formula  space group  functional  unscreened plasma frequency [eV]  r.m.s. Fermi speed [×10⁵ m/s]  bulk resistivity × electron mean free path [×10⁻¹⁶ Ω m²]  lowest plasma frequency ωp [eV]  maximum plasma frequency [eV]  ρλ product along the best axis [×10⁻¹⁶ Ω m²]
CrNi₂Rh₃  No. 65  DFT (r2SCAN)  5.11  3.63  7.80  4.41  5.64  6.83
Ti₂CuIn  No. 123  DFT (r2SCAN)  3.97  4.12  14.0  2.87  4.42  11.2
Ti₃MnPd₂Al₃  No. 189  DFT (r2SCAN)  2.25  2.07  23.6  2.15  2.30  22.4
La₂Ni₃RuP₄  No. 115  DFT (r2SCAN)  2.94  4.12  26.8  2.34  3.20  22.5